Simulation summary

When one impact of a neutral 25 eV Kr atom on bare W(110) surface (normal incidence, impact parameter 0.87 Å to a topmost W and 0.84 Å to a second W 2.1 Å below the top, T = 0 K) is calculated with r2SCAN molecular dynamics (remark: one trajectory, not a mean), the outgoing kinetic energy of the scattered krypton projectile is 9.09 eV, the retained energy fraction of reflected Kr is 36.4 %, the final polar angle of the scattered Kr atom relative to the surface normal is 34 degrees and the Kr scattering angle on reflection (0 = undeflected) is 146 degrees.